Computed values

Al4IrPtY2 (No. 38)
functional: r²SCAN
width of the hyperbolic frequency range: 0.00 eV
mean imaginary dielectric constant ε₂ due to interband transitions at wavelengths of 800 to 2500 nm: 25

Al5HfTi2 (No. 139)
functional: r²SCAN
width of the hyperbolic frequency range: 0.00 eV
mean imaginary dielectric constant ε₂ due to interband transitions at wavelengths of 800 to 2500 nm: 29